formula  symmetry  system  theory  remark  cleavage energy [J/m2]
Br2Cd  P63mc  isolated sheet, 2 layers thick  rVV10  -  0.27
At2Cd  P-3m1  isolated sheet, 1-layer slab  rev-vdW-DF2  -  0.22
CoAsO4  C2/m  sheet, 4 layers  HSE06+D3  -  0.30
Se2Te  C2  isolated sheet, 1-layer slab  SCAN+rVV10  doubtful: it relaxed to a cell whose proportions differ from the given one's by over 8%  0.32